Y3HfP4 (space group Cmmm) was studied in r2SCAN, where its bulk modulus equals 104 GPa.

Cu(NO3)2 (space group Pmn21) was studied in r2SCAN, where its bulk modulus equals 17 GPa.